Simulation summary

orthorhombic Ba2Ta2O7 [Imma, No. 74] by r2SCAN meta-GGA -> G 88 GPa, Young's modulus of elasticity 222 GPa
monoclinic Sc6SiS4 [C2/m, No. 12] by r2SCAN meta-GGA -> G 56 GPa, Young's modulus of elasticity 139 GPa